[r²SCAN] Ga3P2As (C222), neutral P vacancy defect (VP) (site 2 of 3), pure-element reservoirs, 24-atom supercell: E_f = 3.7 eV
[GGA-PBEsol] Ga5PAs2Sb2 (P1), neutral P-on-Ga antisite (PGa) (site 2 of 5), pure-element reservoirs, 30-atom supercell: E_f = 1.9 eV
[HSE] Cd4ZnSSe4 (R3m), neutral S-on-Se antisite (SSe) (site 1 of 4), pure-element reservoirs, 30-atom supercell (remark: doubtful: it includes the strain energy of another functional's geometry): E_f = 0.0 eV
[GGA-PBEsol] Mn2FePt2Ni7 (Cmmm), neutral Mn vacancy defect (VMn), pure-element reservoirs, 24-atom supercell: E_f = 2.1 eV
[HSE] K2Cu3Se4O12 (P-1), neutral Se vacancy (site 1 of 2), 42-atom cell, from the pure elements (remark: doubtful: it includes the strain energy of another functional's geometry): E_f = 4.8 eV
[GGA-PBEsol] Hf8C3N3S2 (P-3m1), neutral C vacancy defect (VC) (site 1 of 2), pure-element reservoirs, 48-atom supercell (remark: doubtful): E_f = 1.3 eV
[MACE-MPA-0 (machine-learned potential)] Rb2Mn3Se4 (Ibam), neutral Mn vacancy defect (VMn) (site 2 of 2), pure-element reservoirs, 36-atom supercell (remark: not the ground state): E_f = 0.6 eV
[r²SCAN] TiCu9In2 (C2/m), neutral Ti-on-In antisite, 36-atom cell, from the pure elements: E_f = -0.4 eV
[HSE] La5GeSe4 (I4/m), neutral native Se interstitial (Se_i), pure-element reservoirs, 30-atom supercell (remark: doubtful: it includes the strain energy of another functional's geometry): E_f = 0.4 eV
[HSE] Al5Ge (Cmmm), neutral Ge vacancy defect (VGe), 36-site supercell, μ_Ge at the Ge-rich limit (remark: doubtful: it includes the strain energy of another functional's geometry): E_f = 0.2 eV
[GGA-PBEsol] Pd2AuAgSn4 (P2/m), neutral Pd vacancy defect (VPd) (next to 2 Ag and 6 Sn), pure-element reservoirs, 32-atom supercell: E_f = 1.4 eV
[r²SCAN] double perovskite Ca2OsInO6, neutral F interstitial defect (F_i), pure-element reservoirs, 40-atom supercell (remark: not the ground state): E_f = -0.5 eV